1. substitutional W on a Ti site at the C54 TiSi2(001)/bilayer graphene coincidence interface, most stable site, one solute atom per 0.59 nm², matched at 1:4 surface cells, rotated by 0.1°, graphene strained by -2.8% and -3.4%, with a the shortest axis and c the longest: r2SCAN+rVV10 (remark: an idealized interface, with no sites tried inside the graphene) shortest W-Si distance from the solute 2.54 Å, shortest W-Ti distance from the solute 3.15 Å, QTAIM charge of the W solute 0.11 e, V_Vor(W solute) 13.6 Å³